* Zn2VO4 (C2/m): r2SCAN+U shifted to the HSE06 gap absorption threshold for vertical transitions at α = 1 μm⁻¹ 2.95 eV, theoretical absorption threshold measured from the band-gap energy 0.11 eV, absorption threshold for vertical transitions at α = 10 μm⁻¹ 4.06 eV, absorption coefficient at 589 nm from direct transitions 0.00 per μm, ideal solar cell efficiency for a 0.5 μm thick absorber with direct absorption only 4.5 %
* C10H11ClO4S (#4): r2SCAN+rVV10 shifted to the HSE06 gap absorption threshold for vertical transitions at α = 1 μm⁻¹ 5.05 eV, theoretical absorption threshold measured from the band-gap energy 0.01 eV, absorption threshold for vertical transitions at α = 10 μm⁻¹ 5.07 eV, absorption coefficient at 589 nm from direct transitions 0.00 per μm, ideal solar cell efficiency for a 0.5 μm thick absorber with direct absorption only 0.0 %
* C12H22B12Cl12N4 (#2): r2SCAN+rVV10 shifted to the HSE06 gap absorption threshold for vertical transitions at α = 1 μm⁻¹ 5.71 eV, theoretical absorption threshold measured from the band-gap energy 1.01 eV, absorption threshold for vertical transitions at α = 10 μm⁻¹ 6.16 eV, absorption coefficient at 589 nm from direct transitions 0.00 per μm, ideal solar cell efficiency for a 0.5 μm thick absorber with direct absorption only 0.0 %
* AgAlSiO4 (#82): r2SCAN shifted to the HSE06 gap absorption threshold for vertical transitions at α = 1 μm⁻¹ 4.89 eV, theoretical absorption threshold measured from the band-gap energy 0.83 eV, absorption threshold for vertical transitions at α = 10 μm⁻¹ 7.09 eV, absorption coefficient at 589 nm from direct transitions 0.00 per μm, ideal solar cell efficiency for a 0.5 μm thick absorber with direct absorption only 0.0 %
* CsNa2SbS4 (#121): r2SCAN+rVV10 shifted to the HSE06 gap absorption threshold for vertical transitions at α = 1 μm⁻¹ 3.74 eV, theoretical absorption threshold measured from the band-gap energy 0.18 eV, absorption threshold for vertical transitions at α = 10 μm⁻¹ 3.97 eV, absorption coefficient at 589 nm from direct transitions 0.00 per μm, ideal solar cell efficiency for a 0.5 μm thick absorber with direct absorption only 0.4 %
* C5H4N2O4Zn (P21/c): r2SCAN+rVV10 shifted to the HSE06 gap absorption threshold for vertical transitions at α = 1 μm⁻¹ 4.45 eV, theoretical absorption threshold measured from the band-gap energy 0.23 eV, absorption threshold for vertical transitions at α = 10 μm⁻¹ 5.94 eV, absorption coefficient at 589 nm from direct transitions 0.00 per μm, ideal solar cell efficiency for a 0.5 μm thick absorber with direct absorption only 0.0 %
* MgGaRhO4 (magnesium gallium rhodium oxide) (#91): r2SCAN shifted to the HSE06 gap absorption threshold for vertical transitions at α = 1 μm⁻¹ 3.96 eV, theoretical absorption threshold measured from the band-gap energy 0.23 eV, absorption threshold for vertical transitions at α = 10 μm⁻¹ 4.40 eV, absorption coefficient at 589 nm from direct transitions 0.00 per μm, ideal solar cell efficiency for a 0.5 μm thick absorber with direct absorption only 0.1 %
* ZnB2O4 (C2/c): r2SCAN shifted to the HSE06 gap absorption threshold for vertical transitions at α = 1 μm⁻¹ 7.03 eV, theoretical absorption threshold measured from the band-gap energy 0.49 eV, absorption threshold for vertical transitions at α = 10 μm⁻¹ 7.78 eV, absorption coefficient at 589 nm from direct transitions 0.00 per μm, ideal solar cell efficiency for a 0.5 μm thick absorber with direct absorption only 0.0 %
* Na3CaB5O10 (P-1): r2SCAN shifted to the HSE06 gap absorption threshold for vertical transitions at α = 1 μm⁻¹ 6.83 eV, theoretical absorption threshold measured from the band-gap energy 0.59 eV, absorption threshold for vertical transitions at α = 10 μm⁻¹ 8.22 eV, absorption coefficient at 589 nm from direct transitions 0.00 per μm, ideal solar cell efficiency for a 0.5 μm thick absorber with direct absorption only 0.0 %
* Rb2CePd3F12 (rubidium cerium palladium fluoride) (#166): r2SCAN shifted to the HSE06 gap absorption threshold for vertical transitions at α = 1 μm⁻¹ 3.27 eV, theoretical absorption threshold measured from the band-gap energy 0.12 eV, absorption threshold for vertical transitions at α = 10 μm⁻¹ 3.51 eV, absorption coefficient at 589 nm from direct transitions 0.00 per μm, ideal solar cell efficiency for a 0.5 μm thick absorber with direct absorption only 2.3 %
* NiSnBr6 (P-31c): r2SCAN+U+rVV10 shifted to the HSE06 gap absorption threshold for vertical transitions at α = 1 μm⁻¹ 3.14 eV, theoretical absorption threshold measured from the band-gap energy 0.17 eV, absorption threshold for vertical transitions at α = 10 μm⁻¹ 3.31 eV, absorption coefficient at 589 nm from direct transitions 0.00 per μm, ideal solar cell efficiency for a 0.5 μm thick absorber with direct absorption only 3.3 %
* C6H3KN8O9 (P-1): r2SCAN+rVV10 shifted to the HSE06 gap absorption threshold for vertical transitions at α = 1 μm⁻¹ 3.13 eV, theoretical absorption threshold measured from the band-gap energy 0.07 eV, absorption threshold for vertical transitions at α = 10 μm⁻¹ 3.20 eV, absorption coefficient at 589 nm from direct transitions 0.00 per μm, ideal solar cell efficiency for a 0.5 μm thick absorber with direct absorption only 3.3 %
* C5H9LuN2O8 (#20): r2SCAN+rVV10 shifted to the HSE06 gap absorption threshold for vertical transitions at α = 1 μm⁻¹ 6.44 eV, theoretical absorption threshold measured from the band-gap energy 0.11 eV, absorption threshold for vertical transitions at α = 10 μm⁻¹ 6.82 eV, absorption coefficient at 589 nm from direct transitions 0.00 per μm, ideal solar cell efficiency for a 0.5 μm thick absorber with direct absorption only 0.0 %
* KNaGe2Cl6 (#15): r2SCAN+rVV10 shifted to the HSE06 gap absorption threshold for vertical transitions at α = 1 μm⁻¹ 4.70 eV, theoretical absorption threshold measured from the band-gap energy 0.12 eV, absorption threshold for vertical transitions at α = 10 μm⁻¹ 4.91 eV, absorption coefficient at 589 nm from direct transitions 0.00 per μm, ideal solar cell efficiency for a 0.5 μm thick absorber with direct absorption only 0.0 %
* LiThNSe (#166): r2SCAN shifted to the HSE06 gap absorption threshold for vertical transitions at α = 1 μm⁻¹ 3.65 eV, theoretical absorption threshold measured from the band-gap energy 0.92 eV, absorption threshold for vertical transitions at α = 10 μm⁻¹ 4.28 eV, absorption coefficient at 589 nm from direct transitions 0.00 per μm, ideal solar cell efficiency for a 0.5 μm thick absorber with direct absorption only 2.5 %
* C7H19CoN12 (P-1): r2SCAN+rVV10 shifted to the HSE06 gap absorption threshold for vertical transitions at α = 1 μm⁻¹ 3.62 eV, theoretical absorption threshold measured from the band-gap energy 0.04 eV, absorption threshold for vertical transitions at α = 10 μm⁻¹ 4.44 eV, absorption coefficient at 589 nm from direct transitions 0.00 per μm, ideal solar cell efficiency for a 0.5 μm thick absorber with direct absorption only 0.7 %
* K3Gd(BO3)2 (#58): r2SCAN shifted to the HSE06 gap absorption threshold for vertical transitions at α = 1 μm⁻¹ 5.76 eV, theoretical absorption threshold measured from the band-gap energy 0.95 eV, absorption threshold for vertical transitions at α = 10 μm⁻¹ 6.85 eV, absorption coefficient at 589 nm from direct transitions 0.00 per μm, ideal solar cell efficiency for a 0.5 μm thick absorber with direct absorption only 0.0 %
* K7Ta(SO4)6 (#148): r2SCAN shifted to the HSE06 gap absorption threshold for vertical transitions at α = 1 μm⁻¹ 5.33 eV, theoretical absorption threshold measured from the band-gap energy 0.01 eV, absorption threshold for vertical transitions at α = 10 μm⁻¹ 5.65 eV, absorption coefficient at 589 nm from direct transitions 0.00 per μm, ideal solar cell efficiency for a 0.5 μm thick absorber with direct absorption only 0.0 %
* yttrium indate (YInO3) (#194): r2SCAN shifted to the HSE06 gap absorption threshold for vertical transitions at α = 1 μm⁻¹ 3.96 eV, theoretical absorption threshold measured from the band-gap energy 0.38 eV, absorption threshold for vertical transitions at α = 10 μm⁻¹ 4.63 eV, absorption coefficient at 589 nm from direct transitions 0.00 per μm, ideal solar cell efficiency for a 0.5 μm thick absorber with direct absorption only 0.0 %
* KCuMnS2 (potassium copper manganese sulfide) (#67): r2SCAN shifted to the HSE06 gap absorption threshold for vertical transitions at α = 1 μm⁻¹ 3.09 eV, theoretical absorption threshold measured from the band-gap energy 0.09 eV, absorption threshold for vertical transitions at α = 10 μm⁻¹ 3.28 eV, absorption coefficient at 589 nm from direct transitions 0.00 per μm, ideal solar cell efficiency for a 0.5 μm thick absorber with direct absorption only 3.6 %
* C28H24N2O4S2 (#2): r2SCAN+rVV10 shifted to the HSE06 gap absorption threshold for vertical transitions at α = 1 μm⁻¹ 3.45 eV, theoretical absorption threshold measured from the band-gap energy 0.00 eV, absorption threshold for vertical transitions at α = 10 μm⁻¹ 3.45 eV, absorption coefficient at 589 nm from direct transitions 0.00 per μm, ideal solar cell efficiency for a 0.5 μm thick absorber with direct absorption only 1.4 %
* KCrP2Se2S5 (#5): r2SCAN+rVV10 shifted to the HSE06 gap absorption threshold for vertical transitions at α = 1 μm⁻¹ 2.85 eV, theoretical absorption threshold measured from the band-gap energy 0.10 eV, absorption threshold for vertical transitions at α = 10 μm⁻¹ 3.13 eV, absorption coefficient at 589 nm from direct transitions 0.00 per μm, ideal solar cell efficiency for a 0.5 μm thick absorber with direct absorption only 6.6 %
* C18H26Cl2N2 (#2): r2SCAN+rVV10 shifted to the HSE06 gap absorption threshold for vertical transitions at α = 1 μm⁻¹ 3.48 eV, theoretical absorption threshold measured from the band-gap energy 0.12 eV, absorption threshold for vertical transitions at α = 10 μm⁻¹ 4.39 eV, absorption coefficient at 589 nm from direct transitions 0.00 per μm, ideal solar cell efficiency for a 0.5 μm thick absorber with direct absorption only 1.3 %
* strontium magnesium diphosphate (SrMgP2O7) (#14): r2SCAN shifted to the HSE06 gap absorption threshold for vertical transitions at α = 1 μm⁻¹ 8.10 eV, theoretical absorption threshold measured from the band-gap energy 0.71 eV, absorption threshold for vertical transitions at α = 10 μm⁻¹ 9.07 eV, absorption coefficient at 589 nm from direct transitions 0.00 per μm, ideal solar cell efficiency for a 0.5 μm thick absorber with direct absorption only 0.0 %
* Hf15SiO32 (P1): r2SCAN shifted to the HSE06 gap absorption threshold for vertical transitions at α = 1 μm⁻¹ 5.97 eV, theoretical absorption threshold measured from the band-gap energy 0.11 eV, absorption threshold for vertical transitions at α = 10 μm⁻¹ 6.64 eV, absorption coefficient at 589 nm from direct transitions 0.00 per μm, ideal solar cell efficiency for a 0.5 μm thick absorber with direct absorption only 0.0 %
* Zn3Cr4(PO4)6 (P-1): r2SCAN+U shifted to the HSE06 gap absorption threshold for vertical transitions at α = 1 μm⁻¹ 4.69 eV, theoretical absorption threshold measured from the band-gap energy 0.28 eV, absorption threshold for vertical transitions at α = 10 μm⁻¹ 5.83 eV, absorption coefficient at 589 nm from direct transitions 0.00 per μm, ideal solar cell efficiency for a 0.5 μm thick absorber with direct absorption only 0.0 %
* C12S2Cl10 (#15): r2SCAN+rVV10 shifted to the HSE06 gap absorption threshold for vertical transitions at α = 1 μm⁻¹ 3.64 eV, theoretical absorption threshold measured from the band-gap energy 0.12 eV, absorption threshold for vertical transitions at α = 10 μm⁻¹ 3.71 eV, absorption coefficient at 589 nm from direct transitions 0.00 per μm, ideal solar cell efficiency for a 0.5 μm thick absorber with direct absorption only 0.7 %
* K3Y2BiO6 (C2/m): r2SCAN shifted to the HSE06 gap + spin-orbit coupling absorption threshold for vertical transitions at α = 1 μm⁻¹ 3.87 eV, theoretical absorption threshold measured from the band-gap energy 0.03 eV, absorption threshold for vertical transitions at α = 10 μm⁻¹ 3.87 eV, absorption coefficient at 589 nm from direct transitions 0.00 per μm, ideal solar cell efficiency for a 0.5 μm thick absorber with direct absorption only 0.1 %
* MnGe3Br8 (#166): r2SCAN+U+rVV10 shifted to the HSE06 gap absorption threshold for vertical transitions at α = 1 μm⁻¹ 3.43 eV, theoretical absorption threshold measured from the band-gap energy 0.20 eV, absorption threshold for vertical transitions at α = 10 μm⁻¹ 3.79 eV, absorption coefficient at 589 nm from direct transitions 0.00 per μm, ideal solar cell efficiency for a 0.5 μm thick absorber with direct absorption only 1.5 %
* C20H16MnN6O10 (#2): r2SCAN+rVV10 shifted to the HSE06 gap absorption threshold for vertical transitions at α = 1 μm⁻¹ 4.98 eV, theoretical absorption threshold measured from the band-gap energy 1.53 eV, absorption threshold for vertical transitions at α = 10 μm⁻¹ 5.08 eV, absorption coefficient at 589 nm from direct transitions 0.00 per μm, ideal solar cell efficiency for a 0.5 μm thick absorber with direct absorption only 0.2 %
* C12H8Ag2N4 (#15): r2SCAN+rVV10 shifted to the HSE06 gap absorption threshold for vertical transitions at α = 1 μm⁻¹ 3.45 eV, theoretical absorption threshold measured from the band-gap energy 0.15 eV, absorption threshold for vertical transitions at α = 10 μm⁻¹ 3.46 eV, absorption coefficient at 589 nm from direct transitions 0.00 per μm, ideal solar cell efficiency for a 0.5 μm thick absorber with direct absorption only 1.4 %
* Na4SrF6 (sodium strontium fluoride) (#167): r2SCAN shifted to the HSE06 gap absorption threshold for vertical transitions at α = 1 μm⁻¹ 6.93 eV, theoretical absorption threshold measured from the band-gap energy 0.07 eV, absorption threshold for vertical transitions at α = 10 μm⁻¹ 8.03 eV, absorption coefficient at 589 nm from direct transitions 0.00 per μm, ideal solar cell efficiency for a 0.5 μm thick absorber with direct absorption only 0.0 %